First-principles data

| crystal | symmetry | case | method | remark | result |
|---|---|---|---|---|---|
| 2H-aluminium nitride | - | complex formed by Al-site Si and Al-site Hf (Si_Al–Hf_Al), in its lowest form at each charge | r2SCAN | not checked against measurements | Ω_rel for q = +1 with E_F at the valence-band maximum 5.6 Å3; Ω_rel for q = +1 with E_F at the conduction-band minimum 12.3 Å3; linear strain dependence of the formation energy under in-plane biaxial tension on (001), defect charge +1, Fermi level pinned at the valence band edge -91 meV/%; strain derivative of the defect formation energy for uniaxial stress along [100] (tensile strain positive), charge state +1, E_F at the VBM, minimum over defect orientations -69 meV/%; max. dE_f/dε over orientations (uniaxial stress ∥ [100], tensile ε > 0, q = +1, E_F = E_VBM) -10 meV/% |
| carborundum (SiC) | F-43m | S_Si at the (111) intrinsic stacking fault, charge 0 | r²SCAN (VASP) | - | relaxation volume far from the fault 1.6 Å3 |
| quartz (silicon(IV) oxide) | P3221 | complex formed by Si-site Hf and Si-site As (Hf_Si–As_Si), in its lowest form at each charge | HSE06 | not checked against measurements | Ω_rel for q = +1 with E_F at the valence-band maximum 16.6 Å3; Ω_rel for q = +1 with E_F at the conduction-band minimum 33.4 Å3; linear strain dependence of the formation energy under in-plane biaxial tension on (001), defect charge +1, Fermi level pinned at the valence band edge -55 meV/%; strain derivative of the defect formation energy for uniaxial stress along [100] (tensile strain positive), charge state +1, E_F at the VBM, minimum over defect orientations -62 meV/%; max. dE_f/dε over orientations (uniaxial stress ∥ [100], tensile ε > 0, q = +1, E_F = E_VBM) 36 meV/% |
| monoclinic HfO2 | P21/c | In on Hf's site next to S on O's site, in its lowest form at each charge | DD-r²SCAN | not checked against measurements | Ω_rel for q = +1 with E_F at the valence-band maximum 9.0 Å3; Ω_rel for q = +1 with E_F at the conduction-band minimum 10.2 Å3; linear strain dependence of the formation energy under in-plane biaxial tension on (001), defect charge +1, Fermi level pinned at the valence band edge -229 meV/%; strain derivative of the defect formation energy under uniaxial tension along [100], charge state +1, Fermi level at the VBM -54 meV/% |
| alpha-Al2O3 | R-3c | Ca on Al's site next to Ca on Al's site, in its lowest form at each charge | HSE06 | the pair may not be bound; not checked against measurements | Ω_rel for q = -2 with E_F at the valence-band maximum 25.4 Å3; Ω_rel for q = -2 with E_F at the conduction-band minimum 9.0 Å3; linear strain dependence of the formation energy under in-plane biaxial tension on (001), defect charge -2, Fermi level pinned at the valence band edge -963 meV/%; strain derivative of the defect formation energy for uniaxial stress along [100] (tensile strain positive), charge state -2, E_F at the VBM, minimum over defect orientations -359 meV/%; max. dE_f/dε over orientations (uniaxial stress ∥ [100], tensile ε > 0, q = -2, E_F = E_VBM) -318 meV/% |
| zirconium(IV) silicate (ZrSiO4) | I41/amd | Cu at an interstitial site (Cu_i), in the lowest form on its migration path | r2SCAN | not checked against measurements | Ω_rel for q = +2 with E_F at the valence-band maximum 8.3 Å3; Ω_rel for q = +2 with E_F at the conduction-band minimum 17.1 Å3 |
| diamond cubic Si | Fd-3m | C on Si's site next to Te on Si's site, in its lowest form at each charge | r2SCAN | - | Ω_rel for q = +1 with E_F at the valence-band maximum -5.3 Å3; Ω_rel for q = +1 with E_F at the conduction-band minimum -8.1 Å3; linear strain dependence of the formation energy under in-plane biaxial tension on (001), defect charge +1, Fermi level pinned at the valence band edge 41 meV/%; strain derivative of the defect formation energy for uniaxial stress along [110] (tensile strain positive), charge state +1, E_F at the VBM, minimum over defect orientations -37 meV/%; max. dE_f/dε over orientations (uniaxial stress ∥ [110], tensile ε > 0, q = +1, E_F = E_VBM) 75 meV/% |
| B4 zinc monoxide | - | complex formed by Zn-site Sn and Zn-site Ag (Sn_Zn–Ag_Zn), in its lowest form at each charge | DD-r²SCAN | not checked against measurements | Ω_rel for q = +1 with E_F at the valence-band maximum 17.5 Å3; Ω_rel for q = +1 with E_F at the conduction-band minimum 20.0 Å3; linear strain dependence of the formation energy under in-plane biaxial tension on (001), defect charge +1, Fermi level pinned at the valence band edge -274 meV/%; strain derivative of the defect formation energy for uniaxial stress along [100] (tensile strain positive), charge state +1, E_F at the VBM, minimum over defect orientations -84 meV/%; max. dE_f/dε over orientations (uniaxial stress ∥ [100], tensile ε > 0, q = +1, E_F = E_VBM) -70 meV/% |
| alpha-germanium | - | complex formed by a substitutional Sn atom and a substitutional N atom (Sn_Ge–N_Ge), in its lowest form at each charge | DD-r²SCAN | - | Ω_rel for q = +1 with E_F at the valence-band maximum -13.7 Å3; Ω_rel for q = +1 with E_F at the conduction-band minimum -5.9 Å3; linear strain dependence of the formation energy under in-plane biaxial tension on (001), defect charge +1, Fermi level pinned at the valence band edge 82 meV/%; strain derivative of the defect formation energy for uniaxial stress along [110] (tensile strain positive), charge state +1, E_F at the VBM, minimum over defect orientations 38 meV/%; max. dE_f/dε over orientations (uniaxial stress ∥ [110], tensile ε > 0, q = +1, E_F = E_VBM) 43 meV/% |
| ordered Hf0.5Zr0.5O2 | Pc | complex formed by H at an interstitial site and Hf-site Ta (H_i–Ta_Hf), an ordered alloy, in its lowest form at each charge | DD-r²SCAN | not checked against measurements | Ω_rel for q = -2 with E_F at the valence-band maximum 4.5 Å3; Ω_rel for q = -2 with E_F at the conduction-band minimum 0.2 Å3; linear strain dependence of the formation energy under in-plane biaxial tension on (001), defect charge -2, Fermi level pinned at the valence band edge -25 meV/%; strain derivative of the defect formation energy under uniaxial tension along [100], charge state -2, Fermi level at the VBM 46 meV/% |
| tungsten mononitride (WN) | Pm-3m | O at an interstitial site (O_i), most stable site, O takes a site of N and pushes that atom out, O next to 4 W, host N displaced off the lattice sites | r2SCAN | rough, from a coarse k-mesh | Ω_rel 4.1 Å3 |
| β-gallium sesquioxide | C2/m | complex formed by Ga-site Si and Ga-site Li (Si_Ga–Li_Ga), in its lowest form at each charge | DD-r²SCAN | not checked against measurements | Ω_rel for q = +1 with E_F at the valence-band maximum -2.2 Å3; Ω_rel for q = +1 with E_F at the conduction-band minimum 5.0 Å3 |
| rhenium (Re) | P63/mmc | C at an interstitial site (C_i), most stable site, C next to 6 Re | r2SCAN | rough, from a coarse k-mesh | Ω_rel 6.5 Å3 |
| c-boron nitride | - | complex formed by a vacant B site and B-site Si (Va_B–Si_B), in its lowest form at each charge | DD-r²SCAN | not checked against measurements | Ω_rel for q = -2 with E_F at the valence-band maximum 9.1 Å3; Ω_rel for q = -2 with E_F at the conduction-band minimum 7.9 Å3; min. slope of formation energy vs. (001) biaxial tensile strain across orientational variants of the defect, q = -2, E_F = VBM -390 meV/%; maximum dE_f/dε over defect orientations for biaxial tensile strain in the (001) plane, q = -2, E_F at the VBM -315 meV/%; strain derivative of the defect formation energy for uniaxial stress along [110] (tensile strain positive), charge state -2, E_F at the VBM, minimum over defect orientations -218 meV/%; max. dE_f/dε over orientations (uniaxial stress ∥ [110], tensile ε > 0, q = -2, E_F = E_VBM) -129 meV/% |
| β-Si3N4 | P63/m | Hf on Si's site next to a vacancy of N, in its lowest form at each charge | r2SCAN | not checked against measurements | defect relaxation volume for q = 0 6.6 Å3 |
| zinc-blende gallium monophosphide | F-43m | complex formed by Ga-site Zn and P-site O (Zn_Ga–O_P), in its lowest form at each charge | DD-r²SCAN | the pair may not be bound; not checked against measurements | Ω_rel for q = -2 with E_F at the valence-band maximum -14.1 Å3; Ω_rel for q = -2 with E_F at the conduction-band minimum -8.4 Å3; min. slope of formation energy vs. (001) biaxial tensile strain across orientational variants of the defect, q = -2, E_F = VBM 38 meV/%; maximum dE_f/dε over defect orientations for biaxial tensile strain in the (001) plane, q = -2, E_F at the VBM 180 meV/%; strain derivative of the defect formation energy for uniaxial stress along [110] (tensile strain positive), charge state -2, E_F at the VBM, minimum over defect orientations -50 meV/%; max. dE_f/dε over orientations (uniaxial stress ∥ [110], tensile ε > 0, q = -2, E_F = E_VBM) 90 meV/% |
| gold (Au) | Fm-3m | C at an interstitial site (C_i), in the lowest form on its migration path | r2SCAN | the same calculation in PBEsol missed its lab check | Ω_rel 13.5 Å3 |
| cubic calcium difluoride | - | Co at an interstitial site (Co_i), in the lowest form on its migration path | HSE06 | not checked against measurements | Ω_rel for q = +1 with E_F at the valence-band maximum 10.2 Å3; Ω_rel for q = +1 with E_F at the conduction-band minimum 22.3 Å3 |
| V2N | P-31m | F trapped at a vacancy of V, F next to 3 V and 1 N | r2SCAN | rough, from a coarse k-mesh | Ω_rel 1.2 Å3 |
| Mo3Al | Pm-3n | C trapped at a vacancy of Al, C next to 6 Mo | r2SCAN | rough, from a coarse k-mesh | Ω_rel -5.0 Å3 |
| osmium (Os) | P63/mmc | C at an interstitial site (C_i), most stable site, C next to 6 Os | r2SCAN | rough, from a coarse k-mesh | Ω_rel 8.1 Å3 |
| rutile germanium(IV) oxide | - | Sb at an interstitial site (Sb_i), in the lowest form on its migration path | HSE06 | a rival form or path lies close; not checked against measurements | Ω_rel for q = +3 with E_F at the valence-band maximum 31.6 Å3; Ω_rel for q = +3 with E_F at the conduction-band minimum 57.0 Å3 |
| rhombohedral lanthanum aluminium oxide | R-3c | Al-site Zn (Zn_Al), in its lowest form at each charge | DD-r²SCAN | rough, as the host's stress is far from linear; not checked against measurements | Ω_rel for q = -1 with E_F at the valence-band maximum 9.3 Å3; Ω_rel for q = -1 with E_F at the conduction-band minimum 10.6 Å3; linear strain dependence of the formation energy under in-plane biaxial tension on (001), defect charge -1, Fermi level pinned at the valence band edge -207 meV/%; strain derivative of the defect formation energy under uniaxial tension along [100], charge state -1, Fermi level at the VBM -48 meV/% |
| cubic yttrium sesquioxide | Ia-3 | Y-site Ti (Ti_Y), in its lowest form at each charge | HSE06 | not checked against measurements | Ω_rel for q = -1 with E_F at the valence-band maximum -3.3 Å3; Ω_rel for q = -1 with E_F at the conduction-band minimum -8.0 Å3 |